## Cd1 O11 P4 (space group P-1, triclinic)
r2SCAN results
electron mass (at 7° from [110]): 0.55 m_e
electron mass (at 18° from the normal to the ab plane): 0.56 m_e
electron mass (at 17° from [1−10]): 0.57 m_e